First-principles data

formula, space group, functional, result
Zr2Ir9Zn, P4/mmm, r2SCAN, unscreened plasma frequency 4.66 eV; Fermi velocity vF (rms) 3.84 ×10⁵ m/s; product of resistivity and mean free path 10.2 ×10⁻¹⁶ Ω m²; lowest free-carrier plasma energy 3.54 eV; Drude plasma energy (maximum over directions) 5.12 eV; ρ × λ (best axis) 8.31 ×10⁻¹⁶ Ω m²
PbTe, Pm-3m, r²SCAN+rVV10, per-atom electron population of the occupied Pb(6s) states 2.0; Pb 6s-band center vs. EF (occupied states) -7.85 eV; per-atom electron population of the occupied Pb(6p) states 1.7; per-atom electron population of the occupied Te(5s) states 1.8; Te 5s-band center vs. EF (occupied states) -10.58 eV; per-atom electron population of the occupied Te(5p) states 4.4
hexagonal niobium tin boride (Nb3SnB2), "P6_3/mmc, No. 194", r2SCAN, bulk resistivity times mean free path along the axis where the product is largest 37.4 ×10⁻¹⁶ Ω m²
YInSi, Cmcm, r2SCAN, elastic stiffness constant C44 7.3 GPa; elastic stiffness constant C55 62.6 GPa; elastic stiffness constant C66 12.1 GPa
cubic intermetallic Sc12Co6Bi, "Im-3, No. 204", r2SCAN, D(EF) with spin-orbit interaction 0.39 per eV per atom
triclinic intermetallic FeNi4Ru, "P-1, No. 2", r2SCAN, cell volume per atom 11.4 A^3/atom
hexagonal intermetallic MnPdCu6, "P-6m2, No. 187", r2SCAN, E_form -0.04 eV/atom
Ca2In2Bi3, C2/m, r²SCAN+rVV10, reflectance at 450 nm 57 %; reflectance at 550 nm 53 %; reflectance at 633 nm 49 %; reflectance at 650 nm 48 %
orthorhombic Pd3GeAs, "Pmc2_1, No. 26", r2SCAN, Im ε_inter at ħω = 3 eV 14; Im ε_inter at ħω = 5 eV 6.5
tetragonal thallium copper tin sulfide (Tl2CuSnS4), "I-4, No. 82", r²SCAN+rVV10, cell volume per atom 24.6 A^3/atom
monoclinic intermetallic Sc2Pd3Cu4, "C2/m, No. 12", r2SCAN, Re εr at 633 nm wavelength 4.9; ε2 at 633 nm 17
orthorhombic intermetallic ScRuPtZn, "Pmmm, No. 47", r2SCAN, D(EF) 0.39 per eV per atom
orthorhombic potassium lutetium beryllium selenide (KLuBeSe3), "Cmcm, No. 63", r²SCAN+rVV10, electric field gradient Vzz at K -0.50 ×10²¹ V/m²; EFG asymmetry parameter η at the K site 0.22; absolute value of eQV_zz/h at the potassium nucleus 0.731 MHz; frequency of the uppermost K NQR line 0.369 MHz; electric field gradient Vzz at Lu 9.22 ×10²¹ V/m²; EFG asymmetry parameter η at the Lu site 0.19
hexagonal Sc4InC2S, "P-6m2, No. 187", r2SCAN, average net Bader charge per Sc atom 1.71 e; average net Bader charge per In atom -1.04 e; average net Bader charge per C atom -2.21 e; average net Bader charge per S atom -1.38 e
monoclinic calcium palladium arsenide (Ca3Pd2As4), "C2/m, No. 12", r2SCAN, unscreened plasma frequency 3.40 eV; Fermi velocity vF (rms) 5.09 ×10⁵ m/s; product of resistivity and mean free path 25.3 ×10⁻¹⁶ Ω m²; lowest free-carrier plasma energy 1.85 eV; Drude plasma energy (maximum over directions) 4.58 eV; ρ × λ (best axis) 16.4 ×10⁻¹⁶ Ω m²
monoclinic barium rhodium germanide (Ba2Rh2Ge), "C2/c, No. 15", r2SCAN, Im ε_inter at ħω = 0.5 eV 31; Im ε_inter at ħω = 0.75 eV 25; Im ε_inter at ħω = 1 eV 31; Im ε_inter at ħω = 1.25 eV 22; Im ε_inter at ħω = 1.5 eV 17; Im ε_inter at ħω = 2 eV 17
rhombohedral intermetallic SrLa2Pt, "R-3m, No. 166", r2SCAN, magnetization 0.033 T; DOS spin polarization at EF 21 %
orthorhombic nickel iridium germanide (Ni5IrGe2), "Pbam, No. 55", r2SCAN, "unsigned on-site spin magnetic moment (Ni, w/ SOC) 0.26 Bohr magnetons; total spin moment (SOC included) 1.18 μB per formula unit"
cubic MoSI, "F-43m, No. 216", r2SCAN, E_form -0.73 eV/atom
tetragonal intermetallic MgIn3Sn4, "P4/mmm, No. 123", r2SCAN, D(EF) with spin-orbit interaction 0.43 per eV per atom
cubic cesium silver calcium fluoride (Cs4Ag3CaF12), "Im-3m, No. 229", r2SCAN, per-atom electron population of the occupied Cs(5p) states 5.9; Cs 5p-band center vs. EF (occupied states) -6.29 eV; per-atom electron population of the occupied Ag(4d) states 9.4; Ag 4d-band center vs. EF (occupied states) -2.73 eV; per-atom electron population of the occupied F(2p) states 5.7; F 2p-band center vs. EF (occupied states) -3.15 eV
tetragonal zirconium niobium arsenide (ZrNbAs), "I4/mmm, No. 139", r2SCAN, reflectance at 450 nm 54 %; reflectance at 550 nm 56 %; reflectance at 633 nm 56 %; reflectance at 650 nm 58 %
monoclinic potassium holmium yttrium selenide (K3Ho2YSe6), "C2/m, No. 12", r²SCAN+rVV10, electron effective mass along the a axis 0.46 m_0; electron effective mass along [010] 0.46 m_0; effective mass of electrons along the ab-plane normal 0.72 m_0
MgS, P42/mnm, r2SCAN, me* (DOS) 0.30 m_0; Nc at room temperature 4e+18 cm^-3; CB1–CB2 separation 1.10 eV; effective mass (holes) 1.7 m_0; hole density-of-states effective mass 2.8 m_0; Nv at room temperature 1.2e+20 cm^-3